We ran binary-encounter-Bethe (BEB) theory on Hartree-Fock orbitals with an ωB97M-V threshold on gaseous SnF4(PMe3) (name: tetrafluoro(trimethylphosphine)tin) (remark: not checked against measurements) and found that its electron-impact ionization rate coefficient (Maxwellian electrons, kT = 2 eV) is 1.1e-16 m³/s, its electron-impact ionization rate coefficient (Maxwellian electrons, kT = 3 eV) is 1.3e-15 m³/s, its electron-impact ionization rate coefficient (Maxwellian electrons, kT = 5 eV) is 1.2e-14 m³/s and its electron-impact ionization rate coefficient (Maxwellian electrons, kT = 10 eV) is 8.2e-14 m³/s.

We ran HSE06 ΔSCF on r²SCAN geometries on a vacancy of O in wurtzite BeO (space group P63mc) (charge +2, atom: Be with 3 O at 1.54 to 1.55 Å, 2.1 Å from the defect) (remark: such values missed their lab check, which had only other elements) and found that its core-level Be 1s binding-energy shift (relative to the perfect crystal) is 1.85 eV.

When interfacial Ta in the Cu(111)/N-TaN(0001) coincidence interface (N-terminated TaN, WC structure type) (areal solute density 1/0.66 nm⁻², commensurate 4:3 surface cells, θ = 30°, ε(TaN) = -0.6%, -0.6%) is calculated with RPBE (remark: the same calculation in r2SCAN missed its lab check; an idealized interface, with no sites tried inside the TaN; the two sides sheared, so it depends on the coverage; the fracture surfaces are metastable), the Rice-Wang change in the work of separation per solute atom (negative if embrittling) (solute on the Cu fracture surface) is 3.01 eV.

We ran r²SCAN ΔSCF on r²SCAN+rVV10 geometries on a surface O atom (bonded to 3 Hf, and to Hf of the adsorbate; 0.5 Å below the adsorbate-free surface's top heavy atom; one of 2 alike) beside the adsorbed product of the step Hf(NEtMe)4 → Hf(NEtMe)3* + NEtMe* on pristine monoclinic HfO2(-111) (θ = 0.76 nm⁻²) (remark: its lab check passed, but had no case like this; the product may have lower forms) and found that its core-level O 1s binding energy (from the vacuum level of the adsorbate-free surface, calibrated to one measured line) is 535.50 eV, its core-level O 1s binding-energy shift (relative to the substrate's own line) is 0.01 eV, its initial-state part of the O 1s shift (relative to the substrate's own line) is 0.12 eV and its final-state (screening) part of the O 1s shift (relative to the substrate's own line) is -0.11 eV.